DFT results

When the (001) surface plane of Ba2 Nb1 O4 (space group I4/mmm, No. 139) (19.8 Å thick film) is calculated with GGA-PBEsol, the density of states within about 0.2 eV of the Fermi level is 0.443 states/eV per atom. We ran rVV10 on P1 Sc2 Te2 (space group R-3m, No. 166) and found that its density of states within about 0.2 eV of the Fermi level is 0.522 states/eV per atom, its shear modulus (Hill average) is 13.99 GPa, its Young's modulus (Hill average) is 37.47 GPa, its elastic constant C11 is 69.35 GPa, its elastic constant C12 is 41.73 GPa and its elastic constant C13 is 25.21 GPa. When La1 Mg2 Pt1 (space group Cmcm, No. 63) is calculated with optB86b-vdW, the density of states within about 0.2 eV of the Fermi level is 0.573 states/eV per atom. When the (110) surface of Ti2WCu (space group P4/mmm) (8.9 Å film) is calculated with HSE06 hybrid DFT, the density of states within about 0.2 eV of the Fermi level is 0.669 states/eV per atom. When a (100)-oriented film of Cu5 Pd7 (thickness ≈ 7 Å, indexed as {10-10} in the underlying hexagonal cell, Ni substituted for the outermost Cu) is calculated with r2SCAN meta-GGA, the density of states within about 0.2 eV of the Fermi level is 0.865 states/eV per atom, the spin polarisation near the Fermi level is -34.91 % and the largest spin moment on one atom is 1.160 μB. We ran vdW-DF-cx on Ni2 Si2 Zr1 (space group I4/mmm, No. 139) and found that its density of states within about 0.2 eV of the Fermi level is 0.591 states/eV per atom. When Mg1 Ni3 (space group P6_3/mmc, No. 194) is calculated with v2-sregTM, the density of states within about 0.2 eV of the Fermi level is 0.777 states/eV per atom, the spin polarisation near the Fermi level is -60.16 % and the largest spin moment on one atom is 0.460 μB. We ran GGA-PBEsol on the (100) surface of ZnAl (space group P4/nmm) (12.7 Å film) and found that its density of states within about 0.2 eV of the Fermi level is 0.339 states/eV per atom. When Fe2 La1 Si1 (space group R3m, No. 160) is calculated with GGA-PBEsol, the density of states within about 0.2 eV of the Fermi level is 0.901 states/eV per atom, the mean Fermi velocity is 2.417 10⁵ m/s, the spin polarisation near the Fermi level is 8.28 %, the shear modulus (Hill average) is 52.63 GPa, the Young's modulus (Hill average) is 136.1 GPa and the elastic constant C11 is 212.1 GPa. We ran r²SCAN+rVV10 on the (10-10) surface of Sc4PtNi2Au (space group R-3m) (5.3 Å film) and found that its density of states within about 0.2 eV of the Fermi level is 0.760 states/eV per atom. We ran GGA-PBEsol on the (100) surface of Ta2Si (space group I4/mcm) (6.1 Å film) and found that its density of states within about 0.2 eV of the Fermi level is 1.423 states/eV per atom. When face-centered cubic Ru is calculated with AM05, the density of states within about 0.2 eV of the Fermi level is 1.075 states/eV per atom and the mean Fermi velocity is 6.795 10⁵ m/s.